{"compound": "Pt₄NiPd₃Au₄Ga₄", "space_group": "I4mm, tetragonal", "method": "r²SCAN+rVV10", "remark": "doubtful: it includes the strain energy of another functional's geometry", "E_form [eV/atom]": -0.4}
{"compound": "Au₂SnBi", "space_group": "P6̄m2, hexagonal", "method": "MS-PBEl", "density of states within about 0.2 eV of the Fermi energy [states/eV per atom]": 0.454}
{"compound": "Sr2PdCuAs2", "space_group": "P-6m2", "system": "neutral Cu-on-Pd antisite, 24-atom cell, from the pure elements", "method": "GGA-PBEsol", "remark": "doubtful", "defect formation energy [eV]": 0.5}
{"compound": "SrTeO4", "space_group": "P2/c", "system": "(010) surface, 12.1 Å film", "method": "TPSS", "remark": "doubtful: it includes the strain energy of another functional's geometry", "surface energy per unit area [J/m²]": 0.3}